low-density amorphous InGaZnO₄ (5.53 g/cm³), Zn atom (bonded to 4 O; 3.64 Å from the defect) at an O vacancy (charge 0; the missing O was bonded to 3 In; nearest metals In at 1.8 Å, In at 2.3 Å, In at 2.3 Å, Ga at 3.6 Å and Zn at 3.6 Å)
functional: HSE06 on r2SCAN geometries
remark: such values missed their lab check; a learned potential made the glass; the sign means little, as η is near 1
nuclear quadrupole coupling constant C_Q of ⁶⁷Zn: -35.1 MHz

HfZrO4 (space group P21), interstitial Na, an ordered alloy, in the growth that favours it most, with chemical potentials relative to the elements of -0.13 eV for Na
functional: r2SCAN with HSE06 band edges
remark: a lower state may be missing; not checked against measurements
E_f(q = +1, E_F = E_VBM): -0.70 eV
E_form (E_F at midgap): 2.15 eV